Calculated properties

Within r²SCAN, monoclinic AcAs₄K₂LaLi₄ (space group C2/m) (+0.5% biaxial strain in the (001) plane) is found to have a lowest zone-center optical phonon frequency (negative if imaginary) of 68.25 1/cm, an average high-frequency dielectric constant of 7.705 and a direction-averaged n(0) of 2.776.